DFT results

With r2SCAN+rVV10, we obtain for a (100)-oriented In7Cs2Sb surface (space group P-4m2) a surface energy per unit area of 0.5 J/m².

With DFT-r2SCAN, we obtain for a (11-1)-oriented IrBa3O6 surface (space group C2/m) a surface energy per unit area of 0.8 J/m².

Calculations on the (0001) surface of Cs4BaI5 (space group R-3m) with DFT-r2SCAN yield a surface energy per unit area of 0.2 J/m².

With r2SCAN+rVV10, we obtain for a (10-13)-oriented Cd2Na7 surface (space group P-3m1) a surface energy per unit area of 0.4 J/m².

With r2SCAN+rVV10, we obtain for a (112)-oriented Bi2O2Se surface (space group I4/mmm) a surface energy per unit area of 0.7 J/m².

With DFT-r2SCAN, we obtain for a (010)-oriented Ga3Mg3Li surface (space group C2/m) a surface energy per unit area of 0.7 J/m².

Calculations on a (001)-oriented InSbSe surface (space group Pnma) with DFT-r2SCAN yield a surface energy per unit area of 0.3 J/m².

Calculations on a (210)-oriented SnCaSr surface (space group Pnma) with r2SCAN+rVV10 yield a surface energy per unit area of 0.8 J/m².

With DFT-r2SCAN, we obtain for a (011)-oriented Ti2GeSi surface (space group P21/m) a surface energy per unit area of 1.6 J/m².

Calculations on the (010) surface of Cs2Mg3SnP4 (space group Cm) with DFT-r2SCAN yield a surface energy per unit area of 0.5 J/m².

Calculations on a (301)-oriented Au8Mn surface (space group I4/mmm) with r2SCAN+rVV10 yield a surface energy per unit area of 1.2 J/m².

With DFT-r2SCAN, we obtain for a (310)-oriented CsCl-type TcTi surface a surface energy per unit area of 2.8 J/m².